## Al4ZnCo3 [P4/mmm, No. 123]
DFT (r2SCAN) results
incompressibility: 148 GPa

## MnRuRh6 [P4/mmm]
DFT (r2SCAN) results
incompressibility: 255 GPa

## PbK2F6 [P-3m1, No. 164]
DFT (r2SCAN) results
incompressibility: 30 GPa

## Mn2TiP12 [C2/c, No. 15]
DFT (r2SCAN) results
incompressibility: 127 GPa

## NiFe4 [Fmmm, No. 69]
DFT (r2SCAN) results
incompressibility: 181 GPa
observed: Fe0.8Ni0.2 (alloy, ε (hcp), P63/mmc): bulk modulus = 171.8 GPa (high-pressure phase, extrapolated to zero pressure, diamond-anvil XRD)

## PtCs2F6 [Fm-3m, No. 225]
DFT (r2SCAN) results
incompressibility: 17 GPa

## La2PtCuGe2 [P-6m2]
DFT (r2SCAN) results
incompressibility: 92 GPa

## Ga2Sr3P4 [Pnnm, No. 58]
r2SCAN+rVV10 results
incompressibility: 52 GPa

## CrB-type AlZr [Cmcm, No. 63]
DFT (r2SCAN) results
incompressibility: 115 GPa

## SnAu2S3 [Cmc21, No. 36]
r2SCAN+rVV10 results
incompressibility: 23 GPa

## Mg2Ca2As2O [I4/mmm, No. 139]
DFT (r2SCAN) results
incompressibility: 71 GPa

## Sn4Ir2Ni [R-3m, No. 166]
DFT (r2SCAN) results
incompressibility: 134 GPa

## Sc8Ru2Ag [Imm2]
DFT (r2SCAN) results
incompressibility: 83 GPa

## Ga2Pt2PdLa [P-3m1, No. 164]
DFT (r2SCAN) results
incompressibility: 127 GPa

## ZnPt2Sc3 [P-3m1, No. 164]
DFT (r2SCAN) results
incompressibility: 119 GPa

## RhMn2 [Cmcm, No. 63]
DFT (r2SCAN) results
incompressibility: 135 GPa

## CuIr3Hf4 [I4/mmm, No. 139]
DFT (r2SCAN) results
incompressibility: 172 GPa

## PtS2 [Pnma]
DFT (r2SCAN) results
incompressibility: 88 GPa

## Mg2Zn2Ga3 [C2/m]
DFT (r2SCAN) results
incompressibility: 62 GPa

## TaFeMg2O6 [P21/m, No. 11]
r2SCAN+U results
incompressibility: 184 GPa

## Al4PdRhSc2 [Amm2, No. 38]
DFT (r2SCAN) results
incompressibility: 115 GPa

## MgNiAl [Imma]
DFT (r2SCAN) results
incompressibility: 108 GPa

## Ca2Rh3CuAs4 [P-4m2]
DFT (r2SCAN) results
incompressibility: 114 GPa

## AgSn2GeAs4 [I-42m]
r2SCAN+rVV10 results
incompressibility: 56 GPa

## Zn4AuCa2Ge3 [P-4m2, No. 115]
DFT (r2SCAN) results
incompressibility: 74 GPa

## Bi2Pb2Te5 [P-3m1, No. 164]
r2SCAN+rVV10 results
incompressibility: 29 GPa

## defect chalcopyrite Ga2CoS4
DFT (r2SCAN) results
incompressibility: 51 GPa

## Sr2HfSnO6 [P21/c]
DFT (r2SCAN) results
incompressibility: 166 GPa

## Ti3Y2O9 [Pnma, No. 62]
DFT (r2SCAN) results
incompressibility: 184 GPa

## Sn2Ag2Ca3P4 [P-3m1, No. 164]
r2SCAN+rVV10 results
incompressibility: 50 GPa

## Mo4Y3LaO14 [P-1, No. 2]
r2SCAN+U results
incompressibility: 192 GPa

## CaTa2O6 [P42/mnm]
DFT (r2SCAN) results
incompressibility: 189 GPa